Within r2SCAN+D3, CrF₃ (space group R3̄c, rhombohedral) (remark: D3 may have made this false) is found to have a calculated smallest direct gap of 3.01 eV.

KBiSe2 (space group R-3m) was studied in optB86b-vdW, where its enthalpy of formation equals -0.83 eV atom⁻¹.